Calculated properties

At the r2SCAN+rVV10 level, La substituting for Hf at the 180° domain wall on (010) in ferroelectric orthorhombic (Pca2_1) Hf0.5Zr0.5O2 (with the tetragonal pattern kept and the polar layers in register, cations ordered in planes that alternate along c, at -1% biaxial strain across the polar axis, charge -1, defect at (0, 0, 0) of the non-polar parent's cell, one defect per 53 Å² of wall) shows a distance from La to its nearest bonded neighbor at the lowest-energy domain-wall site of 2.29 angstrom, an AIM charge of La (Bader partitioning) at its optimal site at the domain wall of 2.13 e, a shortest bond length of La in the energetically favored domain of 2.22 angstrom and a net atomic charge of La from Bader analysis, preferred domain of 2.14 e.